| compound | space group | case | functional | remark | E_bind (> 0 attractive, < 0 repulsive) [eV] |
|---|---|---|---|---|---|
| Mo | Im-3m | Ta-H pair (Ta on Mo's site and interstitial H), 108-site supercell, 3.62 Å apart, sharing 1 host neighbour, H beside 4 Mo | PBEsol on rescaled r2SCAN geometries | not checked against measurements | 0.018 |
| Ru | P63/mmc | Cl-Cl pair (Cl off-centre on a vacant Ru site), 96-site supercell, 4.21 Å apart, on lattice sites 4.27 Å apart, sharing no host neighbours, each Cl beside 3 Ru | r2SCAN | this method missed its lab check on indium's pairs in Cu and Ag; may include binding to the vacancy beside Cl | 0.050 |